compound & case & method & remark & isotropic ²⁹Si hyperfine coupling a [MHz] & axial ²⁹Si hyperfine coupling b (A∥ = a + 2b) [MHz] \\
\hline
diamond cubic silicon & Re interstitial (Re_i), charge 0, spin 1/2, about D2 symmetry, nucleus: Si with 4 Si at 2.32 to 2.39 Å and 1 Re at 2.45 Å, 2.45 Å from the atom with the most spin, mean of 4 alike & HSE06 & sensitive to the k-mesh; the isotropic part lacks core polarization & -8.90 & -9.88 \\